DFT results

[r2SCAN+U] LiUF5 in I41/a, no. 88: elastic constant C16 = -3.8 GPa
[r²SCAN] β-barium hydroxide: calculated band gap = 5.31 eV
[r²SCAN] ZrNb4Mn5 in P4/mmm, no. 123: electronic density of states at the Fermi level N(EF) = 0.51 per eV per atom
[r²SCAN] Pb2UO5 in C2/c, no. 15: U 5f orbital occupancy per atom = 2.4, occupied U 5f band center relative to the valence band maximum = -2.02 eV, O 2p orbital occupancy per atom = 4.7, occupied O 2p band center relative to the valence band maximum = -2.33 eV
[r2SCAN+rVV10] K2AgNpCl8 in P2/m, no. 10: total magnetic moment per atom = 0.17 μB/atom
[r²SCAN] CaPd6Al4 in P-6m2: average Bader volume per Ca atom = 13.4 Å3, average Bader volume per Pd atom = 22.3 Å3, average Bader volume per Al atom = 7.6 Å3
[r²SCAN] Sc2Rh5GaB2 in P4/mbm, no. 127: CIELAB lightness = 75, a* value = -1, b* (CIELAB color) = 5, CIELAB chroma C* = 5
[r²SCAN] YPt4In6 in I-42m, no. 121: atomic volume = 22.0 Å³/atom
[r²SCAN] LiAgPa2O6 in R3, no. 146: atomic volume = 14.0 Å³/atom
[HSE06] orthorhombic samarium(III) fluoride (remark: 4f levels left out): calculated minimum direct band gap = 10.19 eV
[r²SCAN] Ta2RhPt in I4/mmm, no. 139: real part of the relative permittivity at 633 nm = 3.3, optical dielectric constant (imaginary part, 633 nm) = 31
[r²SCAN] AcAlIrO6 in P312, no. 149: energy above hull (E_hull) = 1 meV atom⁻¹, E_coh per atom = 5.80 eV/atom, ρ = 7.47 g/cm^3, formation energy per atom including spin-orbit coupling = -2.336 eV/atom
[r2SCAN+U] ZnNpF6·3H2O in C2/c, no. 15: formation enthalpy = -2.22 eV/atom
[r²SCAN] CaHfTi2O7 in P-1, no. 2: cohesion energy calculated with SO coupling = 6.91 eV/atom
[r2SCAN+rVV10] AgHg2Br5 in Cm: energy above hull (E_hull) = 46 meV atom⁻¹, E_coh per atom = 1.98 eV/atom, ρ = 6.41 g/cm^3, formation energy per atom including spin-orbit coupling = -0.462 eV/atom
[HSE06] Cs2U3RuO12 in R-3m, no. 166: calculated band gap = 1.91 eV